Calculated properties

Calculations on W6Pb2GeP3 [Cmm2] with DFT-PBEsol yield an isotropic aggregate V_P of 4.513 km s⁻¹, a speed of sound (shear waves, polycrystal) of 2.666 km s⁻¹ and a Debye characteristic temperature from elastic data of 345.7 K.
With HISS, we obtain for monoclinic C3Mg2 [No. 12] (-1.5% biaxial strain in the (100) plane) a theoretical direct band gap of 3.792 eV, a strain energy E_s of 2.411 meV per atom and a mean biaxial stress (tension positive) of -2.466 GPa.
With DFT-r2SCAN, we obtain for Cd5HgSe4Te2 [P3m1] a V/N of 31.0 Å³/atom.
With DFT-r2SCAN, we obtain for rhombohedral O2SrZn [No. 166] (-2% biaxial strain in the (10-10) plane) a perpendicular strain ε_⊥ along the (10-10) normal of 2.103 %.